Computed values

| Crystal | Case | Theory | Remark | Solute-induced increase in specific grain boundary resistance [fΩ m²] | Specific resistance (resistance × area) [fΩ m²] | ⟨R⟩, average electron reflection probability [%] | Landauer conductance per unit area [×10¹⁵ S/m²] |
|---|---|---|---|---|---|---|---|
| tantalum impurity at the Σ5 (210)[001] symmetric tilt boundary in fcc copper | replacing Cu, 7.0 solute atoms per nm² | r2SCAN + Landauer transport | this method missed its lab check on pure metals' clean boundaries; may not be converged | 0.824 | 0.965 | 52.8 | 0.5468 |
| Mo_Al substitution at the Σ3 (112)[11̄0] STGB in CsCl-type NiAl | 1.24 solute atoms/nm² | r2SCAN + Landauer transport | this method missed its lab check on pure metals' clean boundaries; may not be converged | 0.301 | 0.592 | 38.2 | 0.6462 |